Within RPBE//rev-vdW-DF2, the reaction Rh(acac)(cod)* + O* → Rh(CH3C(O)CHC(CH2)O)(cod)* + OH* on Rh(111) precovered with 7.6 O per nm² (1.57 nm² cell, acac: acetylacetonate, cod: 1,5-cyclooctadiene) (remark: the layer rearranges into a higher form than its reference, and a lower one may exist; the layer has a lower arrangement that the search missed; the search may have missed a lower arrangement of the layer) is found to have an E$_a$ relative to separately adsorbed reactants of 1.81 eV.